Calculated properties

CsAu (Cmcm, No. 63) by r²SCAN => distance to the next valence band 2.43 eV
RbCdAs (P63/mmc, No. 194) by r2SCAN+rVV10 => distance to the next valence band 0.00 eV
C9H10BF3N3P (P21, No. 4) by r2SCAN+rVV10 => distance to the next valence band 0.00 eV
CuAuSe4 (P21/m) by r²SCAN => distance to the next valence band 0.06 eV
Ba3As2S8 (P21/c, No. 14) by r2SCAN+rVV10 => distance to the next valence band 0.00 eV
CdTe (Pnma, No. 62) by r2SCAN+rVV10 => distance to the next valence band 0.12 eV
SmPN3 (C2/c, No. 15) by r²SCAN => distance to the next valence band 0.00 eV
Ag2Sc2HfS6 (P-31m) by r²SCAN => distance to the next valence band 0.00 eV